* SnPb3SeTe3 [P4/mmm], biaxially strained by +3% in the (001) plane, cell otherwise fixed: HSE theoretical minimum direct band gap 0.376 eV
* TaZrLaO6 [P42nm]: r²SCAN atomic volume 13.9 A^3/atom
* SbGaSO6 [P312]: MACE-MPA-0 (machine-learned potential) lowest optical phonon frequency at Γ (imaginary shown as negative) -124.9 cm-1
* Al3RuIrMo3 [P3m1]: GGA-PBEsol (remark: without LO-TO splitting) ω_max(Γ) 401 cm-1
* In3MgSr2 [Cm]: GGA-PBEsol heat of formation -0.43 eV per atom
* FeYSr2O6 [Fm-3m]: vdW-DF-cx (remark: not the ground state; doubtful: it includes the strain energy of another functional's geometry) heat of formation -2.80 eV per atom
* ZnSrLiF6 [P312], (0001) plane strained biaxially by -0.75%: WC lowest optical phonon frequency at Γ (imaginary shown as negative) 84.50 cm-1
* ZnTeO4 [P2/c], under 12 GPa pressure: PET-OMat-S+D3(BJ) (machine-learned potential) (remark: without LO-TO splitting) ω_max(Γ) 811 cm-1
* Zr3Mg [I4/mmm], (001) plane strained biaxially by +1.5%: EAM (force field) lowest optical phonon frequency at Γ (imaginary shown as negative) 134.8 cm-1
* Sc3Se2S [Immm], uniaxial strain ε = +1% along [001]: GGA-PBEsol lowest optical phonon frequency at Γ (imaginary shown as negative) 83.47 cm-1
* ordered W1.5Mo3.5Ta [Immm]: EAM (force field) transverse elastic wave velocity in the polycrystal 2.951 km s⁻¹, ΘD (elastic) 389.0 K
* ordered MgSe0.4Te0.6 [R3m]: GGA-PBEsol conduction-band effective mass 0.19 m_0